Within DFT-PBEsol, Mo4SiGe (space group I422) is found to have a mean atomic volume of 14.6 Å^3/atom.